{"compound": "V_In near the In0.5Ga0.5As/InP(001) interface, with the In0.5Ga0.5As pseudomorphic", "system": "5.1 Å deep in In0.5Ga0.5As, measured from interface 1, 4-fold coordinated by As", "method": "r2SCAN", "remark": "one site in one model; the defect moves or rebonds away from this site; not converged with the cell's size; the same calculation in HSE06 missed its lab check", "spacing of the (q/q−1) and (q+1/q) charge transition levels, U_eff = ε(q/q−1) − ε(q+1/q), at q = +2 [eV]": -0.45, "spacing of the (q/q−1) and (q+1/q) charge transition levels, U_eff = ε(q/q−1) − ε(q+1/q), at q = +1 [eV]": 0.97, "spacing of the (q/q−1) and (q+1/q) charge transition levels, U_eff = ε(q/q−1) − ε(q+1/q), at q = 0 [eV]": -0.57}
{"compound": "Ge", "system": "substitutional copper impurity, at the measured lattice, charge 0, spin 1/2, about Cs symmetry, nucleus: Cu with 4 Ge at 2.30 to 2.38 Å, part of the defect and with the most spin", "method": "PBEsol on HSE06 geometries", "remark": "not checked against measurements; probably depends on the cell's size; sensitive to the k-mesh; rough, as it's sensitive to the k-mesh", "⁶³Cu quadrupole coupling constant C_Q [MHz]": 27.7}